Relaxed structures from a DFT study of interstitial O near the interface of amorphous SiO2 on amorphous InGaZnO4 (model 2)

They can include metastable forms and reference structures, such as a clean host or a free molecule. Learned potentials proposed many of the starting structures, and made any amorphous part.

A periodic cell (Ga20In20O151Si35Zn20), relaxed in r2SCAN:
246
Lattice="11 0 0 0 11 0 0 0 26.7144" pbc="T T T"
In 8.393 5.747 0.089
O 3.506 9.029 0.15
In 10.97 9.012 0.054
Zn 9.012 1.144 0.231
O 6.973 1.433 0.213
Zn 10.737 3.492 0.613
O 7.215 3.939 0.567
O 6.702 6.884 0.706
O 6.808 9.466 0.88
O 9.729 10.528 0.984
Zn 5.932 0.151 1.131
Ga 2.512 10.506 1.08
Zn 2.649 7.548 1.241
O 9.711 7.787 1.288
Zn 2.375 2.514 1.734
O 3.932 6.19 1.653
O 4.171 0.076 1.765
O 9.545 2.395 1.786
O 1.399 9.168 1.795
O 1.031 4.052 2.018
O 1.581 0.835 2.141
O 9.077 5.293 2.088
Zn 10.698 6.536 2.338
In 8.48 9.224 2.257
Zn 10.535 0.712 2.452
In 5.711 6.577 2.525
In 7.887 3.38 2.603
O 1.48 6.822 2.923
O 3.533 3.296 2.993
In 2.816 5.215 3.165
O 6.621 1.946 3.41
O 7.45 7.6 3.41
Ga 4.473 10.259 3.427
O 8.919 10.815 3.537
O 6.743 5.04 3.634
Ga 1.585 8.585 3.617
O 3.485 8.726 3.644
O 6.286 10.195 3.594
In 0.047 3.612 3.791
Ga 8.491 5.952 3.822
Zn 4.843 2.377 4.036
Zn 1.899 0.829 4.228
O 0.158 1.645 4.266
O 9.128 4.039 4.404
O 4.428 6.25 4.387
O 10.088 6.663 4.404
O 3.821 0.627 4.474
Ga 7.35 0.564 4.498
O 0.931 10.018 4.623
Zn 6.615 8.577 4.912
O 1.545 4.631 5.08
Zn 10.108 0.104 5.168
Ga 5.726 5.159 5.318
Ga 3.662 7.686 5.418
O 1.761 7.771 5.53
O 4.582 3.65 5.609
O 8.634 1.327 5.705
O 4.921 9.019 5.898
O 9.002 9.274 5.877
O 7.639 9.861 5.972
Ga 2.775 3.615 6.127
In 0.254 6.317 6.129
O 6.628 6.769 6.105
O 6.102 1.043 6.231
O 2.394 1.797 6.319
In 9.028 3.252 6.42
O 7.05 4.273 6.402
In 4.243 0.136 6.51
Ga 1.117 9.496 6.472
O 3.965 6.673 7.011
O 0.027 10.98 6.961
O 9.555 5.33 7.127
Zn 6.084 2.77 7.233
Ga 7.741 5.848 7.301
O 2.705 9.896 7.287
Zn 7.787 0.503 7.364
Ga 0.901 1.5 7.434
O 10.89 3.032 7.428
Zn 5.533 7.804 7.439
O 10.987 8.314 7.513
Ga 9.198 8.847 7.664
O 2.827 4.105 7.89
O 8.011 2.343 8.155
O 1.093 6.077 8.212
O 8.234 7.448 8.346
Ga 2.988 5.933 8.353
O 4.423 0.651 8.603
Zn 0.015 4.505 8.692
O 8.417 10.163 8.715
Zn 3.34 2.506 8.875
O 5.407 3.101 9.008
O 7.186 5.307 9.049
O 5.437 8.78 9.012
O 1.665 1.443 9.114
In 3.559 9.747 9.188
Ga 0.71 7.814 9.266
O 2.601 7.78 9.574
Ga 8.597 2.732 9.829
O 4.165 5.769 9.812
Ga 8.721 6.195 9.805
Ga 5.666 4.684 9.911
Zn 9.841 10.607 10.021
O 0.486 9.574 10.079
O 9.955 1.534 10.172
O 9.486 4.408 10.162
O 10.339 7.075 10.238
In 7.025 8.951 10.289
In 5.294 1.383 10.426
Ga 0.689 2.012 10.534
O 1.04 3.833 10.838
O 3.687 2.65 10.856
O 7.356 2.175 11.114
Ga 3.695 7.101 11.132
O 3.493 10.61 11.077
O 7.89 7.141 11.172
O 6.1 10.645 11.288
O 8.721 9.757 11.49
Ga 2.744 3.933 11.659
O 5.925 4.767 11.742
O 5.311 7.89 11.841
In 1.572 10.137 11.755
Zn 10.582 4.701 11.918
O 0.901 1.119 12.113
O 2.988 5.702 12.238
In 9.671 7.973 12.232
O 2.717 8.28 12.304
In 7.625 0.407 12.441
Zn 6.927 3.414 12.679
In 6.697 6.44 12.767
In 4.4 9.659 12.76
O 10.78 6.325 12.859
Zn 1.467 7.065 13.186
O 0.303 9.083 13.31
O 2.6 3.434 13.432
O 6.187 1.858 13.485
O 8.082 4.762 13.543
O 10.34 3.48 13.606
O 8.169 7.617 13.82
O 2.445 10.512 13.811
O 8.987 0.716 13.851
In 0.956 2.123 13.898
O 5.626 10.492 14.177
In 3.473 5.095 14.264
O 5.283 6.246 14.402
Si 1.141 9.873 14.494
Si 9.178 4.112 14.579
Si 5.62 1.006 14.753
O 0.174 0.088 15.011
O 2.176 6.516 15.088
O 4.16 1.542 15.225
Si 9.533 10.992 15.154
O 8.3 3.04 15.428
Si 8.173 8.12 15.357
O 8.989 9.5 15.363
O 4.031 8.255 15.62
O 1.647 2.494 15.74
Si 5.304 7.255 15.706
O 9.866 5.016 15.76
O 6.606 8.169 15.796
O 1.439 8.928 15.764
O 6.601 1.163 16.048
Si 3.176 2.425 16.135
Si 2.527 7.78 16.061
O 3.897 3.994 16.151
O 9.193 0.804 16.5
Si 7.987 1.872 16.495
O 8.854 7.226 16.499
O 5.101 6.235 16.95
Si 9.407 5.838 17.084
Si 4.662 4.758 17.426
O 2.558 7.522 17.64
O 3.184 1.955 17.668
O 5.931 3.91 17.862
O 8.259 5.069 17.929
O 7.976 2.43 18.008
O 10.574 6.187 18.15
O 0.759 0.779 18.397
Si 7.408 3.839 18.53
O 3.639 4.837 18.646
Si 2.027 1.771 18.777
O 1.4 3.184 19.246
Si 2.586 7.916 19.21
O 9.877 9.771 19.245
O 3.001 9.452 19.471
Si 10.861 0.051 19.553
Si 10.861 6.547 19.713
O 1.141 7.523 19.793
O 2.899 1.083 19.961
O 3.662 7.037 20.018
O 7.366 3.856 20.139
Si 3.796 5.442 20.152
O 9.924 1.133 20.337
O 9.689 7.425 20.428
O 0.115 5.138 20.494
Si 2.564 10.611 20.529
Si 1.251 3.983 20.648
Si 9.291 8.989 20.592
O 0.965 10.513 20.624
O 5.247 5.205 20.741
O 7.698 9.049 20.947
O 2.642 4.736 21.024
Si 6.491 4.426 21.384
Si 9.389 0.589 21.78
O 0.981 2.854 21.773
O 9.822 9.979 21.822
O 7.766 0.535 21.879
O 3.195 10.501 21.982
Si 7.237 10.008 22.208
O 5.888 3.224 22.276
O 7.338 5.463 22.251
O 5.646 9.867 22.309
O 10.03 1.517 22.931
Si 4.402 10.598 23.028
Si 0.458 2.256 23.173
O 4.891 1.084 23.413
O 9.618 4.97 23.398
O 8.811 7.389 23.352
Si 8.26 5.864 23.516
Si 5.319 2.614 23.642
O 7.845 9.723 23.692
O 1.374 1.203 24.017
O 3.96 3.351 24.195
O 0.48 3.473 24.22
O 0.928 6.001 24.281
Si 8.869 8.653 24.366
O 3.871 9.891 24.368
Si 10.774 4.881 24.498
O 6.462 2.796 24.79
O 3.207 7.331 24.812
O 10.309 9.156 24.822
O 7.557 5.614 24.919
Si 2.043 6.361 25.399
O 5.572 8.312 25.442
Si 3.989 8.644 25.377
Si 1.192 1.254 25.644
Si 3.453 3.507 25.722
O 8.159 8.168 25.769
O 2.735 4.94 25.913
O 10.23 4.886 26.048
O 10.772 1.821 26.181
O 2.368 2.343 26.249
O 1.514 10.79 26.241
Si 6.352 2.881 26.412
Si 6.738 8.242 26.526
O 1.286 7.131 26.601
O 4.742 3.163 26.688

A periodic cell (Ga20In20O151Si35Zn20, charge -1, net moment 1 μB), relaxed in r2SCAN:
246
Lattice="11 0 0 0 11 0 0 0 26.7144" pbc="T T T"
In 8.269 5.68 0.062
O 3.437 9.017 0.079
In 10.962 9.074 0.131
Zn 9.384 1.234 0.243
O 5.248 1.949 0.63
Zn 10.883 3.721 0.594
O 7.131 3.903 0.572
O 6.643 6.87 0.739
O 6.74 9.476 0.875
Zn 6.003 0.289 1.043
O 7.667 1.25 0.977
Ga 2.642 10.531 1.132
O 9.929 10.614 1.088
Zn 2.591 7.55 1.176
O 9.676 7.934 1.388
Zn 2.618 2.581 1.664
O 3.879 6.282 1.728
O 1.487 9.217 1.829
O 9.863 2.546 1.899
O 4.334 10.751 1.858
O 1.198 4.107 1.994
O 9.085 5.295 2.019
O 1.806 0.92 2.191
In 8.381 9.303 2.307
In 7.901 3.157 2.45
Zn 10.588 6.66 2.445
Zn 10.742 0.703 2.513
In 5.684 6.58 2.601
O 1.415 6.854 2.932
O 3.622 3.359 3.049
In 2.779 5.244 3.202
O 7.434 7.545 3.449
Ga 4.638 10.142 3.538
O 6.667 1.99 3.611
In 0.032 3.529 3.637
O 6.717 4.961 3.608
Ga 1.657 8.583 3.634
O 8.978 10.824 3.583
Ga 8.446 5.823 3.78
O 3.542 8.679 3.808
O 6.451 10.1 3.816
Zn 4.855 2.352 4.066
Zn 2.02 0.83 4.288
O 0.244 1.604 4.294
O 9.143 3.975 4.355
O 9.983 6.643 4.446
O 3.946 0.554 4.538
Ga 7.412 0.583 4.543
O 4.421 6.175 4.458
O 0.97 9.992 4.643
O 1.525 4.59 5.072
Zn 6.928 8.546 5.135
Zn 10.162 0.057 5.162
Ga 5.75 5.054 5.306
Ga 3.716 7.649 5.489
O 1.77 7.715 5.574
O 4.599 3.572 5.697
O 8.706 1.25 5.75
O 5.06 8.942 5.996
Ga 2.764 3.58 6.125
In 0.247 6.256 6.083
O 8.319 9.488 6.112
O 6.633 6.653 6.155
O 6.23 0.875 6.32
O 2.39 1.755 6.308
In 9.061 3.195 6.374
O 7.083 4.164 6.4
Ga 1.115 9.413 6.48
In 4.354 10.987 6.546
O 0.02 10.903 6.968
O 9.57 5.25 7.136
O 3.953 6.653 7.087
Zn 6.149 2.652 7.254
Ga 7.745 5.726 7.327
O 2.716 9.816 7.286
Zn 7.902 0.357 7.366
Ga 0.907 1.433 7.419
O 10.88 2.95 7.447
Zn 5.575 7.687 7.516
O 10.878 8.27 7.476
Ga 9.064 8.778 7.583
O 2.778 4.059 7.903
O 8.046 2.255 8.158
O 1.06 6.055 8.213
Ga 2.952 5.883 8.382
O 8.214 7.341 8.365
O 4.418 0.565 8.619
Zn 10.971 4.472 8.634
O 8.39 10.063 8.813
Zn 3.338 2.451 8.857
O 5.398 3.023 9.004
O 1.664 1.384 9.111
O 7.183 5.2 9.085
O 5.42 8.679 9.086
Ga 0.655 7.764 9.237
In 3.541 9.659 9.198
O 2.564 7.71 9.602
Ga 8.606 2.677 9.822
O 4.134 5.686 9.847
Ga 8.705 6.139 9.827
Ga 5.641 4.601 9.925
Zn 9.851 10.54 10.027
O 0.498 9.524 10.064
O 9.949 1.472 10.219
O 9.496 4.357 10.171
O 10.323 7.029 10.271
In 7.049 8.928 10.3
In 5.287 1.308 10.424
Ga 0.691 1.957 10.532
O 3.691 2.591 10.854
O 1.047 3.763 10.888
O 7.356 2.134 11.119
Ga 3.676 7.045 11.149
O 3.494 10.54 11.088
O 7.873 7.097 11.191
O 6.106 10.595 11.331
O 8.739 9.715 11.544
Ga 2.756 3.872 11.669
O 5.9 4.706 11.764
In 1.568 10.073 11.758
Zn 10.587 4.655 11.916
O 5.282 7.822 11.893
O 0.911 1.061 12.117
O 2.965 5.647 12.262
In 9.66 7.917 12.252
O 2.698 8.228 12.329
In 7.661 0.385 12.433
Zn 6.924 3.362 12.685
In 6.679 6.386 12.774
In 4.402 9.609 12.777
O 10.762 6.266 12.89
Zn 1.455 7.001 13.188
O 0.284 9.042 13.318
O 2.635 3.363 13.447
O 6.2 1.803 13.507
O 10.349 3.441 13.638
O 8.077 4.71 13.556
O 8.15 7.566 13.839
O 2.431 10.466 13.829
O 8.982 0.714 13.883
In 0.966 2.075 13.893
O 5.603 10.439 14.221
In 3.472 5.043 14.271
O 5.281 6.185 14.428
Si 1.124 9.825 14.501
Si 9.18 4.08 14.596
Si 5.625 0.958 14.773
O 0.162 0.038 15.036
O 2.164 6.449 15.108
O 4.166 1.499 15.247
Si 9.521 10.968 15.175
Si 8.146 8.095 15.364
O 8.948 9.483 15.365
O 8.306 3.021 15.471
O 4.01 8.201 15.624
O 1.648 2.448 15.746
Si 5.29 7.21 15.717
O 9.856 5.008 15.771
O 6.58 8.137 15.809
O 1.416 8.868 15.765
O 6.602 1.133 16.074
Si 3.175 2.381 16.145
Si 2.507 7.725 16.063
O 3.902 3.948 16.166
O 9.189 0.774 16.53
Si 7.985 1.847 16.526
O 8.828 7.214 16.516
O 5.094 6.2 16.972
Si 9.391 5.828 17.093
Si 4.652 4.721 17.441
O 2.54 7.485 17.647
O 3.176 1.913 17.681
O 5.92 3.886 17.909
O 8.252 5.047 17.939
O 7.965 2.408 18.043
O 10.55 6.204 18.16
O 0.734 0.769 18.41
Si 7.405 3.824 18.563
O 3.607 4.809 18.642
Si 2.011 1.751 18.785
O 1.39 3.179 19.221
Si 2.586 7.889 19.212
O 9.83 9.789 19.278
O 3 9.427 19.464
Si 10.844 0.045 19.573
Si 10.839 6.549 19.726
O 1.148 7.488 19.813
O 2.865 1.057 19.981
O 3.68 7.016 20.005
Si 3.766 5.417 20.144
O 7.378 3.878 20.173
O 9.957 1.14 20.394
O 0.062 5.12 20.479
O 9.689 7.443 20.456
Si 2.545 10.572 20.533
Si 1.215 3.98 20.62
Si 9.284 9.004 20.64
O 0.95 10.451 20.607
O 5.19 5.104 20.748
O 2.582 4.762 21.009
O 7.694 9.084 20.997
Si 6.501 4.471 21.413
O 0.971 2.835 21.726
Si 9.441 0.6 21.847
O 7.821 0.574 21.945
O 9.838 9.979 21.873
O 3.152 10.431 21.993
O 7.27 5.646 22.179
Si 7.237 10.064 22.244
O 5.641 10.013 22.269
O 6.04 3.312 22.425
O 10.105 1.517 22.996
Si 4.377 10.699 22.997
Si 0.5 2.34 23.182
O 4.724 1.242 23.252
O 9.463 4.942 23.353
O 8.818 7.417 23.419
Si 8.167 5.923 23.501
Si 5.232 2.705 23.677
O 7.78 9.726 23.735
O 1.496 1.377 24.032
O 3.87 3.547 24.053
O 0.5 3.657 24.103
O 0.629 6.284 24.133
Si 10.666 4.993 24.41
Si 8.821 8.684 24.438
O 3.99 10.037 24.4
O 3.022 7.563 24.602
O 7.43 5.623 24.877
O 10.222 9.268 24.912
O 6.2 2.699 24.982
Si 1.809 6.651 25.184
Si 3.953 8.712 25.316
O 5.499 8.231 25.441
Si 3.333 3.913 25.541
O 2.388 5.192 25.628
Si 1.384 1.438 25.666
O 8.092 8.141 25.803
O 10.168 4.962 25.976
O 10.945 2.014 26.157
O 2.497 2.612 26.208
O 1.711 0.005 26.287
Si 5.892 3.171 26.53
O 4.622 4.205 26.456
O 1.18 7.329 26.502
Si 6.659 8.222 26.554

A periodic cell (Ga20In20O151Si35Zn20, charge -2), relaxed in r2SCAN:
246
Lattice="11 0 0 0 11 0 0 0 26.7144" pbc="T T T"
In 0.013 9.007 0.008
O 3.511 8.996 0.097
In 8.467 5.812 0.153
Zn 8.806 1.12 0.507
O 7.348 3.853 0.457
Zn 10.765 3.471 0.61
O 6.649 6.74 0.69
O 6.514 9.265 0.884
O 9.884 10.52 0.889
Zn 5.997 0.187 0.954
Ga 2.601 10.503 1.098
Zn 2.639 7.538 1.226
O 9.661 7.76 1.181
O 3.922 6.238 1.721
O 4.27 0.03 1.774
Zn 2.415 2.545 1.756
O 1.484 9.165 1.811
O 9.646 2.47 1.947
O 7.622 0.427 1.962
O 1.081 4.072 2.001
O 9.07 5.34 2.145
In 8.41 9.337 2.079
O 1.66 0.84 2.157
Zn 10.66 0.571 2.447
Zn 10.642 6.702 2.432
In 7.859 3.494 2.568
In 5.684 6.747 2.595
O 3.554 3.321 3.031
O 1.455 6.853 2.979
In 2.798 5.229 3.218
O 7.439 7.706 3.41
Ga 4.612 10.309 3.464
O 6.629 2.242 3.611
Ga 1.702 8.614 3.645
O 9.311 10.513 3.607
In 10.964 3.533 3.668
O 6.727 5.148 3.658
O 3.603 8.765 3.72
Ga 8.44 6.05 3.85
Ga 7.618 0.644 3.857
O 6.359 10.234 3.955
Zn 4.828 2.405 4.154
Zn 1.95 0.844 4.257
O 0.215 1.642 4.342
O 9.145 4.13 4.43
O 4.405 6.271 4.443
O 10.01 6.819 4.447
O 3.859 0.642 4.512
O 1.069 10.03 4.666
O 1.496 4.627 5.091
Zn 6.877 8.715 5.121
Zn 10.115 0.115 5.23
Ga 5.712 5.164 5.333
O 8.526 1.287 5.459
Ga 3.724 7.714 5.496
O 1.799 7.758 5.581
O 4.521 3.71 5.67
In 0.246 6.297 6.063
O 6.649 6.757 6.143
O 4.988 9.014 6.057
Ga 2.721 3.631 6.165
O 8.247 9.56 6.194
In 8.957 3.168 6.319
O 2.398 1.797 6.391
O 7.018 4.248 6.433
O 5.996 1.062 6.5
Ga 1.098 9.457 6.481
In 4.22 0.098 6.562
O 10.977 10.947 6.975
Zn 7.694 0.331 7.077
O 9.545 5.305 7.114
O 3.971 6.659 7.089
Zn 6.096 2.762 7.337
Ga 7.734 5.794 7.325
O 2.654 9.877 7.343
Ga 0.862 1.483 7.427
O 10.813 2.981 7.379
Zn 5.563 7.756 7.522
O 10.861 8.321 7.478
Ga 9.051 8.846 7.623
O 2.748 4.092 7.95
O 8.05 2.248 8.086
O 1.042 6.096 8.195
Ga 2.942 5.923 8.388
O 8.212 7.39 8.389
Zn 10.889 4.525 8.54
O 4.309 0.613 8.711
O 8.352 10.123 8.827
Zn 3.284 2.463 8.894
O 1.571 1.445 9.135
O 5.373 3.08 9.089
O 7.159 5.256 9.096
O 5.396 8.681 9.138
Ga 0.637 7.796 9.233
In 3.532 9.686 9.224
O 2.541 7.739 9.607
Ga 8.576 2.7 9.758
Ga 8.688 6.18 9.834
O 4.107 5.731 9.873
Ga 5.626 4.671 9.957
Zn 9.842 10.59 9.984
O 9.478 4.386 10.133
O 0.475 9.553 10.075
O 9.895 1.512 10.273
O 10.321 7.049 10.285
In 7.07 9.001 10.273
In 5.252 1.339 10.457
Ga 0.636 2.008 10.575
O 3.629 2.589 10.899
O 1.02 3.792 10.96
O 7.337 2.194 11.095
O 3.479 10.553 11.13
Ga 3.649 7.084 11.165
O 7.86 7.151 11.199
O 6.112 10.632 11.353
O 8.757 9.762 11.549
Ga 2.735 3.9 11.702
O 5.867 4.759 11.801
In 1.546 10.105 11.769
Zn 10.556 4.716 11.893
O 5.242 7.841 11.947
O 0.879 1.085 12.145
O 2.937 5.682 12.281
In 9.65 7.964 12.252
O 2.658 8.255 12.341
In 7.708 0.456 12.378
Zn 6.907 3.399 12.675
In 6.672 6.44 12.784
In 4.39 9.636 12.8
O 10.726 6.303 12.911
Zn 1.424 7.029 13.197
O 0.269 9.076 13.348
O 6.205 1.821 13.493
O 2.641 3.406 13.491
O 8.072 4.75 13.538
O 10.34 3.475 13.636
O 2.425 10.5 13.846
O 8.977 0.759 13.884
In 0.961 2.123 13.902
O 8.148 7.605 13.861
In 3.481 5.105 14.272
O 5.558 10.464 14.263
O 5.298 6.22 14.462
Si 1.119 9.864 14.516
Si 9.17 4.117 14.579
Si 5.618 0.992 14.765
O 0.158 0.077 15.05
O 2.164 6.498 15.122
Si 9.518 0.014 15.172
O 4.173 1.573 15.246
Si 8.16 8.135 15.382
O 8.937 9.535 15.379
O 8.281 3.066 15.45
O 4.023 8.241 15.636
Si 5.301 7.249 15.743
O 1.634 2.47 15.766
O 9.844 5.037 15.763
O 1.423 8.917 15.788
O 6.602 8.16 15.857
O 6.598 1.165 16.067
Si 3.169 2.438 16.141
Si 2.515 7.774 16.071
O 3.873 4.015 16.174
O 9.191 0.829 16.523
Si 7.977 1.889 16.504
O 8.889 7.272 16.526
O 5.095 6.247 17.003
Si 9.388 5.854 17.085
Si 4.631 4.77 17.451
O 3.192 1.984 17.684
O 2.554 7.536 17.657
O 5.886 3.906 17.904
O 8.198 5.105 17.892
O 7.96 2.458 18.017
O 10.546 6.147 18.18
O 0.775 0.799 18.407
Si 7.383 3.867 18.527
O 3.591 4.877 18.656
Si 2.039 1.795 18.793
Si 2.554 7.952 19.217
O 9.898 9.782 19.238
O 1.409 3.204 19.275
O 2.987 9.484 19.478
Si 10.871 0.069 19.556
Si 10.848 6.556 19.727
O 1.093 7.579 19.773
O 2.911 1.105 19.977
O 7.384 3.912 20.135
O 3.598 7.074 20.058
Si 3.788 5.485 20.155
O 9.931 1.151 20.33
O 9.665 7.432 20.426
O 0.161 5.171 20.53
O 5.288 5.325 20.645
Si 9.29 9.007 20.582
O 0.968 10.544 20.639
Si 2.566 10.637 20.552
Si 1.281 3.996 20.686
O 7.695 9.093 20.908
O 2.686 4.733 21.056
Si 6.445 4.458 21.347
Si 9.406 0.606 21.78
O 1.006 2.859 21.795
O 9.825 9.991 21.808
O 7.785 0.571 21.857
O 3.184 10.518 22.007
O 5.69 3.242 22.088
O 5.643 9.944 22.234
Si 7.237 10.048 22.179
O 7.254 5.41 22.329
O 10.06 1.516 22.928
Si 4.423 10.65 23.022
Si 0.478 2.264 23.204
O 8.706 7.394 23.333
O 4.887 1.143 23.389
O 9.566 4.97 23.405
Si 5.233 2.708 23.535
Si 8.209 5.86 23.558
O 7.824 9.744 23.656
O 1.399 1.234 24.053
O 3.853 3.388 24.104
O 0.461 3.501 24.215
O 0.852 6.035 24.241
Si 8.796 8.645 24.373
O 3.976 9.924 24.372
Si 10.73 4.892 24.503
O 6.417 3.091 24.567
O 3.072 7.423 24.669
O 10.267 9.074 24.789
O 7.58 5.661 24.992
Si 1.987 6.415 25.33
Si 3.966 8.62 25.321
O 5.487 8.074 25.353
Si 1.238 1.293 25.698
Si 3.452 3.588 25.667
O 2.726 5.023 25.836
O 8.046 8.229 25.767
O 10.243 4.896 26.059
O 10.832 1.841 26.244
Si 6.385 2.961 26.207
O 1.621 10.825 26.247
O 2.424 2.408 26.252
O 6.837 1.421 26.429
Si 6.607 8.093 26.5
O 4.797 3.334 26.558
O 1.274 7.169 26.567

A periodic cell (Ga20In20O151Si35Zn20, charge +2), relaxed in r2SCAN:
246
Lattice="11 0 0 0 11 0 0 0 26.7144" pbc="T T T"
In 8.424 5.808 0.046
O 6.991 1.455 0.12
Zn 9.015 1.139 0.17
O 3.534 9.027 0.157
O 7.258 3.965 0.494
Zn 10.716 3.495 0.566
O 6.745 6.927 0.74
Zn 5.865 0.169 0.874
O 6.795 9.49 0.895
O 9.754 10.523 0.936
Ga 2.565 10.501 1.087
Zn 2.67 7.55 1.233
O 9.78 7.764 1.227
Zn 2.349 2.567 1.618
O 3.972 6.224 1.667
O 4.245 0.045 1.785
O 9.528 2.387 1.762
O 1.431 9.181 1.805
O 1.006 4.079 1.975
O 1.633 0.857 2.131
O 9.081 5.34 2.074
In 8.533 9.166 2.171
Zn 10.6 0.724 2.348
Zn 10.754 6.505 2.285
In 7.896 3.488 2.515
In 5.73 6.694 2.563
O 3.491 3.281 2.927
O 1.518 6.829 2.908
In 2.865 5.224 3.174
O 6.615 2.027 3.297
O 7.484 7.688 3.445
Ga 4.573 10.27 3.461
O 9.026 10.77 3.458
O 6.764 5.107 3.629
Ga 1.619 8.594 3.624
In 0.062 3.605 3.75
O 3.524 8.774 3.668
Ga 8.501 6.023 3.8
O 6.366 10.235 3.843
Zn 4.822 2.409 3.976
Ga 7.517 0.664 4.141
Zn 1.902 0.833 4.179
O 0.13 1.627 4.222
O 9.145 4.051 4.363
O 4.438 6.301 4.378
O 10.098 6.719 4.389
O 3.851 0.638 4.475
O 0.911 10.025 4.626
Zn 10.083 0.111 5.119
O 1.54 4.62 5.051
Zn 6.87 8.718 5.143
Ga 5.715 5.191 5.297
Ga 3.687 7.714 5.431
O 4.527 3.714 5.47
O 1.767 7.78 5.515
O 8.471 1.31 5.616
O 4.92 9.057 5.956
Ga 2.775 3.612 6.103
In 0.254 6.303 6.101
O 6.627 6.789 6.116
O 8.357 9.541 6.117
O 2.356 1.773 6.282
In 9.026 3.264 6.338
O 5.82 1.49 6.373
O 7.04 4.286 6.381
In 3.992 0.087 6.506
Ga 1.005 9.457 6.46
O 10.9 10.998 6.919
O 6.179 0.328 7.033
O 3.959 6.664 7.01
O 9.532 5.32 7.097
O 10.88 3.038 7.339
Ga 7.724 5.842 7.311
Zn 8.182 0.387 7.391
Ga 0.851 1.491 7.401
O 2.544 9.861 7.361
Zn 5.511 7.798 7.469
O 10.857 8.285 7.45
Zn 6.306 2.989 7.569
Ga 9.049 8.777 7.616
O 2.87 4.09 7.867
O 8.104 2.308 8.132
O 1.069 6.058 8.163
Ga 2.974 5.939 8.361
O 8.156 7.377 8.391
O 4.316 0.631 8.603
Zn 10.95 4.503 8.646
O 8.464 10.075 8.831
Zn 3.333 2.504 8.878
O 7.165 5.178 9.049
O 1.663 1.466 9.057
O 5.405 8.755 9.055
O 5.342 3.044 9.16
Ga 0.664 7.788 9.241
In 3.507 9.664 9.223
O 2.568 7.701 9.552
O 4.155 5.738 9.826
Ga 8.692 6.136 9.835
Ga 8.629 2.67 9.864
Ga 5.651 4.676 10.01
O 0.548 9.554 10.049
O 10.008 1.478 10.111
O 9.493 4.367 10.147
Zn 9.868 10.53 10.111
O 10.3 7.063 10.218
In 7.011 8.907 10.338
Ga 0.721 1.992 10.537
In 5.164 1.278 10.568
O 1.034 3.814 10.832
O 3.589 2.6 10.871
O 7.372 2.134 11.12
O 3.516 10.594 11.093
Ga 3.696 7.058 11.157
O 7.863 7.079 11.193
O 6.105 10.596 11.319
O 8.72 9.708 11.554
Ga 2.708 3.93 11.695
O 5.891 4.725 11.816
In 1.574 10.108 11.779
Zn 10.578 4.647 11.933
O 5.308 7.853 11.869
O 0.914 1.094 12.109
O 2.984 5.684 12.268
In 9.65 7.929 12.273
O 2.712 8.261 12.279
In 7.609 0.369 12.486
Zn 6.963 3.371 12.699
O 10.805 6.299 12.813
In 6.693 6.4 12.824
In 4.384 9.595 12.829
Zn 1.472 7.054 13.223
O 0.317 9.036 13.321
O 6.136 1.83 13.454
O 2.587 3.411 13.45
O 8.114 4.742 13.505
O 10.359 3.47 13.611
O 9.014 0.755 13.83
O 8.173 7.574 13.845
O 2.45 10.467 13.815
In 0.949 2.091 13.919
O 5.639 10.476 14.185
In 3.465 5.064 14.309
O 5.274 6.22 14.426
Si 1.138 9.844 14.511
Si 9.192 4.112 14.58
Si 5.606 0.996 14.761
O 0.174 0.074 14.99
Si 9.527 0.007 15.139
O 2.17 6.513 15.092
O 4.146 1.515 15.239
O 8.947 9.525 15.305
O 8.298 3.046 15.411
Si 8.174 8.123 15.372
O 4.028 8.243 15.606
O 9.862 5.044 15.74
Si 5.3 7.238 15.728
O 1.644 2.47 15.754
O 6.607 8.144 15.807
O 1.434 8.916 15.786
O 6.61 1.174 16.028
Si 2.528 7.772 16.08
Si 3.169 2.4 16.163
O 3.887 3.972 16.169
O 9.199 0.815 16.484
Si 7.993 1.884 16.491
O 8.905 7.271 16.509
O 5.081 6.223 16.966
Si 9.408 5.855 17.081
Si 4.646 4.745 17.451
O 3.18 1.938 17.693
O 2.574 7.518 17.652
O 5.915 3.894 17.877
O 8.22 5.094 17.869
O 7.988 2.45 17.996
O 10.564 6.16 18.165
O 0.754 0.778 18.414
Si 7.408 3.858 18.514
O 3.615 4.84 18.658
Si 2.02 1.768 18.805
Si 2.575 7.925 19.224
O 1.397 3.189 19.258
O 9.862 9.776 19.253
O 2.992 9.461 19.481
Si 10.852 0.051 19.566
Si 10.851 6.551 19.722
O 1.117 7.545 19.78
O 2.884 1.087 19.997
O 3.635 7.042 20.044
O 7.4 3.898 20.12
Si 3.787 5.45 20.162
O 9.918 1.137 20.351
O 9.672 7.423 20.433
O 0.127 5.154 20.516
Si 2.547 10.608 20.548
Si 9.277 8.989 20.595
O 0.949 10.508 20.643
Si 1.256 3.992 20.658
O 5.26 5.234 20.709
O 2.655 4.725 21.047
O 7.682 9.052 20.953
Si 6.5 4.453 21.35
Si 9.38 0.59 21.788
O 0.972 2.864 21.783
O 9.801 9.976 21.835
O 7.756 0.546 21.888
O 3.17 10.485 22.008
O 5.882 3.236 22.215
O 7.332 5.482 22.246
Si 7.224 10.019 22.203
O 5.634 9.876 22.315
O 10.027 1.506 22.95
Si 4.395 10.616 23.024
Si 0.45 2.255 23.17
O 4.88 1.108 23.396
O 9.611 4.984 23.397
O 8.825 7.41 23.355
Si 8.259 5.889 23.495
Si 5.319 2.638 23.581
O 7.822 9.736 23.701
O 1.386 1.208 24.012
O 3.966 3.382 24.155
O 0.463 3.464 24.237
O 0.941 6.002 24.27
Si 8.87 8.684 24.351
O 3.898 9.936 24.401
Si 10.779 4.888 24.48
O 6.475 2.846 24.719
O 3.215 7.355 24.794
O 10.312 9.194 24.8
O 7.549 5.662 24.906
Si 2.062 6.37 25.374
O 5.582 8.313 25.446
Si 4.002 8.657 25.363
Si 1.223 1.254 25.629
Si 3.48 3.531 25.682
O 8.176 8.207 25.78
O 2.759 4.959 25.907
O 10.241 4.912 26.039
O 10.807 1.804 26.203
O 2.396 2.36 26.232
Si 6.38 2.923 26.333
O 1.559 10.799 26.252
Si 6.748 8.26 26.523
O 4.774 3.181 26.646
O 1.315 7.146 26.588
In 0.031 9.016 26.709
